Computed values

DFT-HSE06 predicts that Ba2BiSbO6 (space group R-3) (+1% biaxial strain in the (0001) plane) has a computed minimum direct band gap of 3.926 eV.
DFT-PBEsol predicts that Ga$_2$Zn$_4$ZrSc (space group P-6m2) has a volume of 16.3 Å^3/atom.
EV93 predicts that CdNaRbS$_2$ (space group I-4m2) has an average high-frequency dielectric constant of 4.017 and an orientationally averaged refractive index in the long-wavelength limit of 2.004.
DFT (LDA) predicts that CdKSbCl$_6$ (space group P312) has a computed band-gap energy of 3.15 eV.